Simulation summary

ZrFe4As2 (No. 136) by DFT-PBE → volume 14 Å³/atom
wurtzite germanium carbide, starting prototype: wurtzite by DFT-r2SCAN → volume 12 Å³/atom